Computed values

[r2SCAN] HgAl2SiO6 (space group C2, no. 5): density = 5.80 g cm⁻³, ΔE vs. competing phases = 51 meV atom⁻¹, cohesion energy = 5.53 eV atom⁻¹